Computed values

Formula, Symmetry, Case, Functional, Calculated energy gap [eV]
Pd-Cu-Ga compound Pd7Cu4Ga, P-3m1, "(10-10) facet, 3.7 Å thick film", HISS, 0.00
hafnium titanium indium carbide Hf2Ti4In2C, I4/mmm, -, HSE, 0.00
scandium nickel phosphide ScNiP, Pnma, -, vdW-DF3-opt2, 0.00
cadmium mercury telluride CdHg2Te3, F222, "(110) facet, 6.0 Å thick film", HSE, 1.48
titanium niobium antimonide Ti2NbSb, P4/mmm, "(110) facet, 9.7 Å thick film", HSE, 0.00
manganese aluminum silicide MnAlSi, I4mm, "(110) facet, 4.2 Å thick film", optPBE-vdW, 0.00
Sc-Zr-Zn compound ScZr2Zn6, -, "(10-10) film, t_film ≈ 13 Å, surface ∥ parent {11-20}_hex, Li replacing the outermost Zn", HISS, 0.00
calcium silver germanide CaAgGe2, Pnma, "(001) facet, 11.1 Å thick film", GGA-PBEsol, 0.00
lanthanum tin lead oxide La4SnPbO10, P2/m, -, HISS, 3.71
V-Mo compound V4Mo5, I4/mmm, "(110) facet, 12.9 Å thick film", HSE, 0.00
Sc4Tl3InSe8, R-3m, -, GW (G0W0 from r2SCAN), 0.98
Na2TiNi2S4, C2/m, "(010) surface, 3.5 Å film", HSE, 1.54
Fe2Ti3Zr6Hf3Se4, P31m, -, PBEsol+DMFT, 0.00
Y3NiIn5, P-62m, "(10-10) surface, 12.8 Å film", HSEsol, 0.00
Sc2Al3Ge2, C2/m, "(100) surface, 14.4 Å film", HISS, 0.00
Sr2SiF8, C2/m, -, sX-LDA, 8.87